Computed values

Calculations on a neutral vacancy on the tantalum sublattice (V_Ta) (next to 5 Ta and 3 W) in Ta-W-Mo compound Ta3W2Mo (space group Pm, No. 6) (36-atom supercell, referenced to the pure elements) with optB88-vdW (remark: doubtful: it includes the strain energy of another functional's geometry) yield an energy of formation of 3.43 eV.

With r2SCAN, we obtain for a neutral vacancy on the barium sublattice (V_Ba) in Ba-Ir compound BaIr (space group P6_3/mmc, No. 194) (Ba-rich limit, 32-atom supercell) an energy of formation of 3.03 eV.

Calculations on neutral antisite indium on the lanthanum sublattice (In_La) (14-fold site) in lanthanum indium antimonide La10In3Sb3 (space group P-62m, No. 189) (32-atom supercell, referenced to the pure elements) with HSE06 (remark: doubtful: it includes the strain energy of another functional's geometry) yield an energy of formation of 0.67 eV.

With r²SCAN+rVV10+SOC, we obtain for neutral antisite silicon on the palladium sublattice (Si_Pd) in titanium palladium silicide Ti2PdSi2 (space group C2/m, No. 12) (30-atom supercell, referenced to the pure elements) (remark: doubtful: it includes the strain energy of another functional's geometry) an energy of formation of 1.25 eV.

Calculations on a neutral vacancy on the plutonium sublattice (V_Pu) in AuCu3-type PuAl3 (Pu-rich limit, 32-atom supercell) with r2SCAN (remark: doubtful: it includes the strain energy of another functional's geometry) yield an energy of formation of 2.70 eV.

With MACE-MPA-0 (machine-learned potential), we obtain for a neutral vacancy on the indium sublattice (V_In) (12-fold site) in Y-Ru-In compound Y5RuIn4 (space group P4/mmm, No. 123) (40-atom supercell, referenced to the pure elements) an energy of formation of 1.68 eV.

Calculations on a neutral vacancy on the rhodium sublattice (V_Rh) (site 2 of 2) in Ba-Rh-Au compound Ba5Rh2Au (space group Fmmm, No. 69) (32-atom supercell, referenced to the pure elements) with HSE06 (remark: doubtful: it includes the strain energy of another functional's geometry) yield an energy of formation of 0.78 eV.

Calculations on a neutral Sb vacancy (site 4 of 4) in InGa6As3Sb4 (space group Imm2) (28-atom cell, from the pure elements) with SOGGA11 (remark: doubtful: it includes the strain energy of another functional's geometry) yield an energy of formation of 2.06 eV.